DFT results

compound; symmetry; system; functional; remark; result
α-Ge; -; N interstitial; r2SCAN with HSE06 band edges; "a further charge may be stable; a lower state may be missing; this method missed its lab check"; "highest thermodynamically stable charge state 0.00 e; lowest stable defect charge state -1 e"
diamond (C); -; substitutional Se; HSE06; -; "highest thermodynamically stable charge state 2 e; lowest stable defect charge state -1 e"
zinc-blende CdS; F-43m; B on S's site; r2SCAN with HSE06 band edges; a further charge may be stable; "highest thermodynamically stable charge state 3 e; lowest stable defect charge state -1 e"
monoclinic HfO2; P21/c; interstitial F; r2SCAN with HSE06 band edges; "a lower state may be missing; the guest may have taken a host atom's site"; highest thermodynamically stable charge state 1 e
Sb_Sn defect in a free-standing 1T-SnSe2 monolayer; -; -; dielectric-dependent range-separated hybrid r2SCAN; -; "q_max (stable charge states) 1 e; lowest thermodynamically stable charge state -1 e"
WO3; P2_1/c, monoclinic; Cu interstitial; HSE06; "a further charge may be stable; a lower state may be missing; this method missed its lab check"; "highest thermodynamically stable charge state 3 e; lowest stable defect charge state 0.00 e"
A-La2O3; -; substitutional Er on the La site; HSE06; "the carriers may be the host's own; a charge may not be stable; a further charge may be stable"; highest thermodynamically stable charge state 2 e
orthorhombic Ta3N5; -; substitutional Mo on the Ta site, 8f Wyckoff site, 6 N neighbours, mean distance 2.09 Å; r2SCAN with HSE06 band edges; -; "highest thermodynamically stable charge state 1 e; lowest stable defect charge state -1 e"
ordered Sc0.125Al0.875N; Cm, monoclinic; Na interstitial, atomically ordered alloy; DD-RSH-CAM; "a lower state may be missing; the carriers may be the host's own; a further charge may be stable; this method missed its lab check"; "highest thermodynamically stable charge state 1 e; lowest stable defect charge state 0.00 e"
CuAu-I Ga0.5Al0.5As; -; substitutional Mo on the Ga site, atomically ordered alloy; DD-RSH-CAM; -; "highest thermodynamically stable charge state 1 e; lowest stable defect charge state -1 e"
Al2MgO4 spinel; Fd-3m, cubic; Na interstitial; HSE06; "a lower state may be missing; this method missed its lab check"; "highest thermodynamically stable charge state 1 e; lowest stable defect charge state 0.00 e"
ZrSiO4; I41/amd; interstitial H; DD-RSH-CAM; "a lower state may be missing; this method missed its lab check"; "highest thermodynamically stable charge state 1 e; lowest stable defect charge state -1 e"
C-type Y2O3; -; Zn interstitial; r2SCAN with HSE06 band edges; "a lower state may be missing; a further charge may be stable"; highest thermodynamically stable charge state 2 e
2H-WS2; -; substitutional Cu on the W site; r2SCAN+rVV10 with HSE06 band edges; this method missed its lab check; highest thermodynamically stable charge state 0.00 e
4H-SiC; -; substitutional Na on the Si site, Wyckoff 2a site, 4-fold coordinated by C, mean neighbour distance 1.88 Å; DD-RSH-CAM; -; "highest thermodynamically stable charge state 1 e; lowest stable defect charge state -3 e"
tetragonal BaTiO3; P4mm; interstitial B; r2SCAN with HSE06 band edges; "the perfect host is probably unstable at 0 K; a lower state may be missing"; "highest thermodynamically stable charge state 3 e; lowest stable defect charge state 0.00 e"
ordered Ge0.25Si0.75; P-4m2, tetragonal; substitutional Al on the Si site, ordered alloy, host site 2g (neighbors: 2 × Si, 2 × Ge, ⟨d⟩ = 2.38 Å); HSE06; this method missed its lab check; "highest thermodynamically stable charge state 0.00 e; lowest stable defect charge state -1 e"
Al3YN4; Cm, monoclinic; substitutional Hf on the Al site, alloy with ordered site occupancy, 2a crystallographic site with 4 adjacent nitrogen atoms, 1.95 Å away on average; HSE06; "a further charge may be stable; this method missed its lab check"; "highest thermodynamically stable charge state 1 e; lowest stable defect charge state 0.00 e"
monoclinic ZrO2; P2_1/c, monoclinic; substitutional Ni on the Zr site; HSE06; this method missed its lab check; highest thermodynamically stable charge state 2 e
quartz-type GeO2; -; Mo interstitial; r2SCAN with HSE06 band edges; "a lower state may be missing; the carriers may be the host's own; a charge may not be stable"; highest thermodynamically stable charge state 6 e
ordered Hf0.5Zr0.5O2; P2_1, monoclinic; substitutional La on the Zr site, atomically ordered alloy; DD-RSH-CAM; "the carriers may be the host's own; a charge may not be stable; this method missed its lab check"; highest thermodynamically stable charge state 1 e
wurtzite InN; -; substitutional Ge on the In site; r2SCAN with HSE06 band edges; "a further charge may be stable; this method missed its lab check"; "highest thermodynamically stable charge state 1 e; lowest stable defect charge state 0.00 e"
zincblende InAs; F-43m, cubic; substitutional W on the In site; r2SCAN+rVV10 with HSE06 band edges; "a further charge may be stable; this method missed its lab check"; "highest thermodynamically stable charge state 1 e; lowest stable defect charge state 0.00 e"
alpha-Al2O3; R-3c; Mg on Al's site; HSE06; "a lower state may be missing; the carriers may be the host's own; a charge may not be stable; a further charge may be stable; not checked against measurements"; highest thermodynamically stable charge state 1 e